r2SCAN molecular dynamics run on bare (010) surface of β-Ga2O3 in a reconstructed form, recoil ejection of Ga from the surface, T = 0 K, cell area A = 1.37 nm², E_recoil = 14.6 eV, outward and ⊥ surface, Ga bound to 4 substrate O atoms, height −0.29 Å relative to the topmost atom, single trajectory finished: out-of-plane kinetic energy of the gallium atom at 78.19 fs = 4.21 eV, out-of-plane kinetic energy of the gallium atom at 91.75 fs = 3.67 eV, out-of-plane kinetic energy of the gallium atom at 109.16 fs = 3.24 eV